Calculations on the neutral point defect V$_{\mathrm{O}}$ (next to 2 Cr and 1 Te) in Cr$_{2}$MnTeO$_{8}$ (Cmmm, orthorhombic) (24-atom cell) with r2SCAN+rVV10 (remark: not the ground state; doubtful: the average over energy may be far from the value at the Fermi level itself, and can even change the other way) yield a spin polarization P close to the Fermi level of 93.04 %.
With WC, we obtain for B substituting for Ge in NaGaGeS4 (I-4) (1 in 4) a net spin magnetic moment per cell of 1 μB and a largest local spin magnetic moment μ$_{spin}$ of 0.112 μB.
With DFT-LDA, we obtain for the point defect Bi$_{\mathrm{Te}}$ in ordered Hf$_{0.5}$Ti$_{0.5}$Se$_{1.5}$Te$_{0.5}$ (P3m1, trigonal) (1 in 4) (remark: doubtful: it includes the strain energy of another functional's geometry) a substitution energy of 1.09 eV.
With r2SCAN meta-GGA, we obtain for As substituting for In in PdIn (Pm-3m) (1 in 16) (remark: doubtful) a substitution energy of 0.95 eV.
With AM05, we obtain for the neutral point defect Al$_{\mathrm{Nb}}$ in Al$_{3}$Cu$_{3}$NbTa (P4mm, tetragonal) (32-atom cell, from the pure elements) (remark: doubtful: it includes the strain energy of another functional's geometry) a defect formation energy of -0.48 eV.
Calculations on Ca2CoCuO4 (Cmmm) with HSE06 hybrid DFT (remark: doubtful) yield a largest local spin magnetic moment μ$_{spin}$ of 2.668 μB.
Calculations on IrRuS$_{4}$ (P2$_{1}$/c, monoclinic) with optB88-vdW yield an electronic DOS in a window of about ±0.4 eV centered on the Fermi energy of 0.521 states/eV per atom.
Calculations on the point defect Cd$_{\mathrm{Al}}$ (site 4 of 7) in Al$_{11}$ZnTi$_{4}$ (P4mm, tetragonal) (9.09% Cd) with rSCAN yield an electronic DOS in a window of about ±0.4 eV centered on the Fermi energy of 0.387 states/eV per atom.
With rev-vdW-DF2, we obtain for a two-dimensional crystal of zinc perrhenate (P-3m1, trigonal) (1 layer) an ionisation energy of 8.97 eV.
With DFT (PBEsol), we obtain for CdHgGeSiP4 (I-4) an E$_{form}$ of -0.10 eV/atom.
Calculations on TlVF$_{2}$(11-20) (R-3m, rhombohedral) (6.5 Å film) with DFT (PBEsol) yield a net magnetic moment μ of 0.74 μ_B/atom.
Calculations on CoMgGe (P4/nmm, tetragonal) with r2SCAN meta-GGA yield an electronic DOS in a window of about ±0.4 eV centered on the Fermi energy of 0.524 states/eV per atom.